DFT results

PbMg₄S₃Se₂ (Imm2) (in the PbCd₄S₃Se₂ lattice) was studied in r2SCAN meta-GGA, where its hole eff. mass (directional harmonic avg.) equals 2.674 m0. Within TASK, AlSiO₃ (P-31m) (ε_[1-100] = +1%, uniaxial) is found to have a hole eff. mass (directional harmonic avg.) of 0.886 m0.